First-principles data

single O atom on free-standing 1H-MoS2 (monolayer), two S vacancies, one per face, at the shortest possible distance, landing-site geometry
functional: r²SCAN+rVV10
harmonic wavenumber of the guest with the sheet held still (highest mode): 553 cm-1
harmonic wavenumber of the guest with the sheet held still (2nd highest mode): 499 cm-1
harmonic wavenumber of the guest with the sheet held still (3rd highest mode): 490 cm-1

one C atom on free-standing graphene with a divacancy whose 4 rim atoms are replaced by N and O in turn, landing-site geometry
functional: r²SCAN+rVV10
harmonic wavenumber of the guest with the sheet held still (highest mode): 1010 cm-1
harmonic wavenumber of the guest with the sheet held still (2nd highest mode): 347 cm-1
harmonic wavenumber of the guest with the sheet held still (3rd highest mode): 215 cm-1